Computed values

Formula & Symmetry & Case & Theory & Remark & Result & experiment \\
\hline
Ga$_{2}$InAs$_{2}$Sb & Cm & (010) surface plane, d$_{slab}$ = 6.3 Å & hybrid DFT (HSE06) & - & calculated electronic band gap 0.82 eV & - \\
Na4TiO4 & P-1 & neutral Na vacancy (site 2 of 4), 36-atom cell & hybrid DFT (HSE06) & - & calculated largest gap near E$_{F}$ 4.077 eV; calculated E$_{LUMO}$ − E$_{HOMO}$ 0.388 eV; cell spin magnetic moment 1 μB; maximum site-projected spin moment 0.527 μB & - \\
Ni3Pt4In & Pmmm & - & DFT-PBEsol & - & atomic volume 13.9 Å^3/atom & - \\
barium calcium copper oxide (BaCaCuO$_{3}$) & C2/m & (100) surface plane, d$_{slab}$ = 18.6 Å & DFT-PBEsol & - & specific surface energy 0.57 J/m^2 & - \\
Pt$_{2}$YB$_{2}$C & I4/mmm & neutral C interstitial (C$_{i}$), 30-atom simulation cell & DFT (LDA) & - & D(E) averaged from about 0.4 eV below to about 0.4 eV above E$_{F}$ 0.277 states/eV per atom & - \\
MgY2GeO6 & R-3 & (11-20) surface, 5.4 Å film & HISS & - & calculated minimum vertical band gap 5.629 eV & - \\
Ag$_{3}$TeS$_{3}$ & P2$_{1}$/m & (001) surface plane, d$_{slab}$ = 8.1 Å & MS-B86bl & - & D(E) averaged from about 0.2 eV below to about 0.2 eV above E$_{F}$ 0.304 states/eV per atom & - \\
silver aluminum selenide (AgAlSe$_{2}$) & R-3m & (10-10) surface plane, d$_{slab}$ = 6.4 Å & HSE12 & - & calculated electronic band gap 0.99 eV & bulk AgAlSe2 (chalcopyrite, I-42d): band gap 2.55 eV \\
intermetallic Sr$_{5}$Ga$_{2}$ & C2/c & (001) surface plane, d$_{slab}$ = 8.1 Å & PET-OMAD-S (machine-learned potential) & - & specific surface energy 0.48 J/m^2 & - \\
CaY2O4 & Cmcm & Bi substituting for Y, 1 in 8 & DD-r²SCANH & - & calculated largest gap near E$_{F}$ 4.762 eV; calculated E$_{LUMO}$ − E$_{HOMO}$ 4.762 eV & - \\
Sr4PdAu7Sn2Ge6 & I-42m & - & DFT (r2SCAN) & - & atomic volume 22.1 Å^3/atom & - \\
intermetallic Pd$_{2}$Au$_{6}$Al & - & (100) slab, ~14 Å thick, indexed on the ordered crystal's axes, outermost Au replaced by Cu & DFT (r2SCAN) & - & work function Φ 4.74 eV & - \\
cobalt germanide (Co$_{2}$Ge) & P4/nmm & (001) surface plane, d$_{slab}$ = 5.8 Å & rev-vdW-DF2 & - & D(E) averaged from about 0.2 eV below to about 0.2 eV above E$_{F}$ 0.979 states/eV per atom; spin polarisation in the vicinity of the Fermi level -61.67 %; maximum site-projected spin moment 1.201 μB & - \\
tin lead titanium oxide (SnPbTi$_{2}$O$_{6}$) & I4mm & - & DFT-PBEsol & doubtful & electron effective mass m* 0.91 m_0 & - \\
barium titanium hydride (BaTiH$_{4}$) & R-3m & (11-20) surface plane, d$_{slab}$ = 3.4 Å & hybrid DFT (HSE06) & doubtful: it includes the strain energy of another functional's geometry & specific surface energy 0.20 J/m^2 & - \\
Al$_{3}$NP$_{2}$ & Imm2 & substitutional Ge on the N site (GeN), site fraction 1/9 & DFT (r2SCAN) & - & lattice parameter along the a axis 3.643 Å; b lattice parameter 11.00 Å; unit cell dimension c 5.090 Å; average distance from the impurity site to the 4 nearest atoms 2.381 Å; atomic volume change ΔΩ/Ω$_{0}$ 2.958 % & - \\